Computed values

CsSrBr3 (space group R-3), (10-11) surface, 13.4 Å film / DFT-HSE06 / average nearest-neighbor distance: 3.113 Å / slab thickness d between the centres of the outermost atoms: 13.05 Å / minimum interatomic distance: 2.895 Å
Co4ZnGa3 (1 1 0) surface (space group #123), 4.0 Å thick layer / DFT-PBEsol / average nearest-neighbor distance: 2.402 Å / slab thickness d between the centres of the outermost atoms: 2.879 Å / minimum interatomic distance: 2.354 Å
Mg2MnSe3 (1 0 0) surface (space group #44), 4.2 Å thick layer / DFT-HSE06 (remark: not the ground state) / average nearest-neighbor distance: 2.486 Å / slab thickness d between the centres of the outermost atoms: 2.513 Å / minimum interatomic distance: 2.481 Å
TaNbGe4 (1 1 0) surface (space group #12), 9.4 Å thick layer / DFT-r2SCAN / average nearest-neighbor distance: 2.682 Å / slab thickness d between the centres of the outermost atoms: 8.148 Å / minimum interatomic distance: 2.613 Å
Sr2SbBr (space group I41/amd), (001) surface, 10.0 Å film / DFT-HSE06 / average nearest-neighbor distance: 3.266 Å / slab thickness d between the centres of the outermost atoms: 7.236 Å / minimum interatomic distance: 3.215 Å
ScClI2 (space group #12), two-dimensional structure, thickness 1 layer / r2SCAN+D3(BJ) / average nearest-neighbor distance: 2.690 Å / z_max − z_min of the atomic positions: 3.410 Å / a: 7.167 Å / b-axis lattice constant: 11.75 Å
Au3Ag2In2 (1 1 0) surface (space group #12), 7.6 Å thick layer / DFT-PBEsol / average nearest-neighbor distance: 2.757 Å / slab thickness d between the centres of the outermost atoms: 6.664 Å / minimum interatomic distance: 2.731 Å
Y2CuAl3 (10-10) surface (space group #194), 14.3 Å thick layer / DFT-r2SCAN / average nearest-neighbor distance: 2.832 Å / slab thickness d between the centres of the outermost atoms: 12.92 Å / minimum interatomic distance: 2.651 Å
WP2 (space group C2/m), (110) surface, 8.7 Å film / DFT-r2SCAN / average nearest-neighbor distance: 2.370 Å / slab thickness d between the centres of the outermost atoms: 7.916 Å / minimum interatomic distance: 2.179 Å
NiYb (0 1 0) surface (space group #62), 7.8 Å thick layer / DFT-PBEsol / average nearest-neighbor distance: 2.533 Å / slab thickness d between the centres of the outermost atoms: 5.888 Å / minimum interatomic distance: 2.275 Å
Ba5Mg4In4 (1 0 1) surface (space group #12), 4.7 Å thick layer / DFT-r2SCAN / average nearest-neighbor distance: 3.086 Å / slab thickness d between the centres of the outermost atoms: 3.775 Å / minimum interatomic distance: 2.843 Å
Ca3Ir2Zn3 (0 0 1) surface (space group #63), 14.8 Å thick layer / DFT-r2SCAN / average nearest-neighbor distance: 2.657 Å / slab thickness d between the centres of the outermost atoms: 13.73 Å / minimum interatomic distance: 2.428 Å
PdAgF4 (0 0 1) surface (space group #14), 11.2 Å thick layer / DFT-r2SCAN / average nearest-neighbor distance: 2.008 Å / slab thickness d between the centres of the outermost atoms: 9.975 Å / minimum interatomic distance: 1.927 Å
Tl5BiTe4, (110) film, about 9 Å thick (on the ordered crystal's own axes), with In for the outermost Tl / DFT-PBEsol / average nearest-neighbor distance: 3.051 Å / z_max − z_min of the atomic positions: 7.978 Å / distance from a substituent to the closest unsubstituted atom of the slab: 3.073 Å
LaAg4Al2, (100) thin film, roughly 10 angstroms thick, using the ordered phase's crystallographic axes, outermost silver atoms replaced by copper / DFT-PBEsol / average nearest-neighbor distance: 2.686 Å / z_max − z_min of the atomic positions: 9.045 Å / distance from a substituent to the closest unsubstituted atom of the slab: 2.482 Å
PdGa3, (100) film, about 8 Å thick, with Cd for the outermost Ga / DFT-PBEsol / average nearest-neighbor distance: 2.575 Å / z_max − z_min of the atomic positions: 7.283 Å / distance from a substituent to the closest unsubstituted atom of the slab: 2.721 Å